With r2SCAN+U, we obtain for FeO [Immm] (remark: the magnetic order is undecided) a total magnetic moment per atom of 0.00 μ_B/atom. With r2SCAN+rVV10, we obtain for NaAlTe<sub>2</sub> [I-42d] a formation enthalpy of -0.81 eV per atom. With DFT (r2SCAN), we obtain for a (101)-oriented surface of TiV<sub>2</sub>N [C222<sub>1</sub>] a γ<sub>surf</sub> of 2.62 J m-2. Calculations on ScZr3 [P63/mmc] with DFT (LDA) yield a mean energy for a set of vacant lattice sites of 2.48 eV. Calculations on La<sub>3</sub>Si<sub>6</sub>N<sub>11</sub> [P4bm] with r2SCAN+rVV10 yield a G of 105 GPa and an E-modulus of 260 GPa. Calculations on ScTi<sub>3</sub>N<sub>4</sub> [Cmmm] with DFT (r2SCAN) (remark: 100% if the elements aren't told apart) yield a largest {hkl} Wulff area fraction of 66.6 %. With DFT (r2SCAN), we obtain for B19 VPt [Pmma] a max. atomic moment of 1.39 μB, a J<sub>s</sub> of 0.00 T, a magnitude of the spin polarisation of the Fermi-level density of states of 0.00 % and an energy of the lowest non-ferromagnetic order relative to the ferromagnetic state of -113 meV per magnetic atom. Calculations on a (110)-oriented surface of ordered Mg<sub>0.5</sub>Hg<sub>0.5</sub>Se [I-42d] with r2SCAN+rVV10 yield a valence band maximum below the vacuum level of 6.09 eV. Calculations on a (102)-oriented surface of ordered Mg<sub>0.75</sub>Zn<sub>0.25</sub>Te [I-42m] with r2SCAN+rVV10 yield a valence band maximum below the vacuum level of 5.91 eV. With DFT (r2SCAN), we obtain for Gd<sub>2</sub>PdAl<sub>6</sub>Si<sub>4</sub> [R-3m] a calculated bandgap of 0.00 eV. With derived from r2SCAN, and from the RPA on the lowest face (on RPBE's orbitals, with r2SCAN's relaxation), we obtain for YAuO<sub>2</sub> [R-3m] a RPA Griffith toughness of 0.369 MPa √m. With hybrid DFT (HSE06), we obtain for Be<sub>35</sub>WSe<sub>36</sub> [P3m1] a calculated bandgap of 1.45 eV.